Calculated properties

BaZn2InSn in P4/nmm, (100) surface, 9.3 Å film; GGA-PBEsol; vacuum work function: 3.59 eV
BiTeSe4 in P-1, sheet, 1 layer; HSE06+D3(BJ); vacuum work function: 6.11 eV
CaNi₂Ga₂ in I4/mmm, (100) facet, film 8.1 angstroms in thickness; rMS-RPBEl; vacuum work function: 3.72 eV
LaScAgGa, (110)-oriented slab, ~13 Å thick, outermost Ga replaced by Al; HSE; vacuum work function: 3.16 eV
ScAlGe in P4/nmm, (100) facet, film 3.9 angstroms in thickness; r²SCAN; vacuum work function: 4.00 eV
PtAu in P6₃/mmc, (10-10) facet, film 12.1 angstroms in thickness; MVS; vacuum work function: 5.19 eV
Ba₄CaZn in P4/mmm, (110) facet, film 8.7 angstroms in thickness; vdW-DF2; vacuum work function: 2.75 eV
V4Cr in R-3m, (10-11) surface, 10.3 Å film; r²SCAN; vacuum work function: 3.69 eV
V₅W₄Ru, (101)-oriented slab, ~9 Å thick ({510} of the parent cubic lattice); HISS; vacuum work function: 3.84 eV
Mn₂AuN in R-3m, (11-20) facet, film 8.6 angstroms in thickness; HISS (remark: doubtful: this k-mesh is coarse for a metal); vacuum work function: 3.99 eV
Pt₂NiAl₄ in R-3m, (10-10) facet, film 3.6 angstroms in thickness; HSE; vacuum work function: 4.10 eV
Mg₂TiAu₃ in P4/mmm, (101) facet, film 12.1 angstroms in thickness; HSE; vacuum work function: 3.91 eV